VIr3 (Pm-3m), Pt substituting for V, 1 in 8; PET-OMat-S (machine-learned potential); substitution energy 2.40 eV
Ti3Au5 (P4/mmm), Nb substituting for Ti (next to 10 Au), 8.33% Nb; GGA-PBEsol; density of states within about 0.4 eV of the Fermi level 0.852 states/eV per atom; spin polarisation near the Fermi level 2.43 %; net spin moment of the cell 1.42 μB; largest spin moment on one atom 0.347 μB
Ir3Cr(111) surface (No. 221), 8.7 Å film; mBEEF (remark: doubtful); work function 5.41 eV
TlK2Br3(010) surface (No. 71), 16.3 Å film; LDA; theoretical band gap 3.55 eV
Nb3TaTi4C8 (No. 12), neutral Ti vacancy (V_Ti) (site 1 of 2), 48-atom cell, from the pure elements; r2SCAN-L (remark: doubtful: it includes the strain energy of another functional's geometry); defect formation energy 6.15 eV
La2AsSb (P4/mmm); MS-B86bl; density of states within about 0.4 eV of the Fermi level 0.161 states/eV per atom
Mg6SiCTe2 (No. 225); GGA-PBEsol; volume 21.0 Å³ per atom
černýite (SnCdCu2S4); r²SCAN; theoretical widest gap near the Fermi level 0.318 eV; theoretical gap between filled and empty levels 0.318 eV [experiment: band gap = 1.4 eV (tetragonal)]
GaSc2Y3N6 (No. 8), neutral Ga on the Sc site (Ga_Sc) (site 1 of 2), 36-atom cell; r2SCAN+rVV10; theoretical widest gap near the Fermi level 1.250 eV; theoretical gap between filled and empty levels 1.250 eV
AlGaNAs (No. 31); mBEEF; density of states within about 0.2 eV of the Fermi level 0.040 states/eV per atom
K2FrF3 (No. 164); PET-MAD-S 1.6 (machine-learned potential); energy of formation -2.84 eV per atom
Y2MnS4 (Cmc21), As substituting for S (site 4 of 4), 1 in 16; MACE-MPA-0 (machine-learned potential) (remark: not the ground state); substitution energy 2.18 eV
In3Pd2Ca3Ge (No. 157); LDA; density of states within about 0.4 eV of the Fermi level 0.415 states/eV per atom
Cd8Te3Se4S (No. 8); SevenNet-l3i5 (machine-learned potential); bulk modulus 40 GPa
VFrTe2 (No. 15); r²SCAN; largest spin moment on one atom 2.097 μB
HgFr2F2Cl2(100) surface (No. 139), 9.9 Å film; HSE; ionization potential 6.43 eV